Simulation summary

r²SCAN gives AgB3Pt6 (Cm) a Pt–B nearest-neighbor distance of 2.09 Å and an Ag–B nearest-neighbor distance of 2.63 Å.